Q: What does r2SCAN + harmonic transition-state theory give for an O vacancy near the interface of Si4O5N2 on Si(001) (1.9 Å into the amorphous Si4O5N2 from interface 1, total charge 0, reaction: Si-Si + H2 → Si-H + H-Si) (remark: one path at one site in one model; only H's modes are counted; no tunnelling; not checked against measurements)?
A: The deuterium kinetic isotope effect (kH/kD) on the forward rate constant at 125 °C is 2.2, the deuterium kinetic isotope effect (kH/kD) on the forward rate constant at 400 °C is 2.0, the kH/kD for the reverse reaction at 125 °C is 2.8 and the kH/kD for the reverse reaction at 400 °C is 2.0.

Q: What does rev-vdW-DF2 give for the reaction CH2NC* → CH2* + CN* on Cu(111) (remark: this method missed its lab check)?
A: The activation energy from the adsorbed reactant is 1.19 eV.